When the reaction MoO2(acac)2 → MoO(acac)2* + O* (MoO2(acac)2 = bis(acetylacetonato)dioxomolybdenum) on clean (111) facet of Cu (in-plane cell area 1.48 nm², pressure of the gas 10 Pa) is calculated with transition-state theory on r²SCAN+rVV10 (remark: this method missed its lab check on sticking probabilities; the path was followed in a higher electronic state; with estimated vibrations), the log10 of the prefactor of the reaction from the adsorbed state in s⁻¹ at 250 °C is 11.5 and the log10 of the rate constant from the adsorbed state in s⁻¹ at 250 °C is -2.0.